Simulation summary

Crystal; Symmetry; System; Theory; Remark; Result
ScCrF6; Fm-3m, No. 225; -; HSE06; -; theoretical direct band gap 5.55 eV
YPtCu; Cmcm, No. 63; -; r²SCAN; -; volume 18.6 Å3/atom
YCr(BO3)2; R-3, No. 148; -; HSE06; -; theoretical band gap 5.16 eV
La4Pd3Sn4; R3, No. 146; -; r²SCAN; -; volume 26.8 Å3/atom
LiSn(PO4)(OH); P-1, No. 2; -; r²SCAN; -; theoretical band gap 3.11 eV
LiCaPO4; P61, No. 169; -; diffusion Monte Carlo on cohesion (with LDA's fixed nodes, against r2SCAN); -; ΔE_coh (DMC − DFT) -0.03 eV/atom
AlSiTe3; R-3, No. 148; (0001) surface plane; r²SCAN; -; valence band maximum below the vacuum level 5.66 eV
Ca4N2S; Pnma; -; r2SCAN+rVV10; -; compression modulus 74 GPa
CaTh3N4; Cmmm, No. 65; -; derived from the RPA on the volume (on r2SCAN's orbitals); -; thorium mass per unit volume (RPA) 8.55 g/cm3
NbBO4; I41/amd; start: HSE06; G₀W₀@HSE06 with spin-orbit coupling; -; theoretical band gap 4.76 eV
AgAsSe; Pnma, No. 62; -; r²SCAN; -; E_form -0.09 eV/atom
MgHgSn2P4; I-4, No. 82; (211) surface plane; r2SCAN+rVV10; -; surface energy 0.80 J m-2
ZrTi2Ga4; I4/mmm, No. 139; -; r²SCAN; -; compression modulus 124 GPa
A15 V3Ge; Pm-3n; -; r²SCAN; the magnetic order is undecided; net magnetization 0.12 Bohr magnetons per atom
Ba2H3I; P-3m1, No. 164; -; derived from diffusion Monte Carlo on cohesion (with LDA's fixed nodes) and from the RPA on formation and cohesion (on r2SCAN's orbitals); -; RPA underestimation of the cohesive energy 0.16 eV/atom
NaCaAs3O9; P-1, No. 2; -; r2SCAN+rVV10; -; volume 13.7 Å3/atom
LaNi4Ga; P-6m2, No. 187; -; r²SCAN; -; "modulus of elasticity in shear 57 GPa; elastic modulus (E) 150 GPa"
HfTiNi2H6; Amm2, No. 38; -; derived from the RPA on formation and cohesion (on r2SCAN's orbitals); -; RPA formation energy per H atom -0.465 eV
Ti2AlSi3; Amm2, No. 38; (115) surface plane; r²SCAN; -; surface energy 1.79 J m-2
K2AuBi; Cmcm, No. 63; (100) surface plane; r²SCAN; -; surface energy 0.21 J m-2
In2SiTe; I-42d, No. 122; -; HSE06; -; theoretical band gap 1.10 eV
Sc3Fe8Al; P3m1; -; r²SCAN; -; "maximum local magnetic moment 2.54 μ_B; spontaneous magnetization 0.00 T; abs(P(E_F)) 0.00 %; ferromagnetic stabilization energy relative to the lowest competing magnetic order -5 meV per magnetic atom"
MnOs3; P63/mmc, No. 194; -; r²SCAN; -; "modulus of elasticity in shear 184 GPa; elastic modulus (E) 452 GPa"
NaGe2VO6; C2/c, No. 15; -; r2SCAN+U; -; compression modulus 98 GPa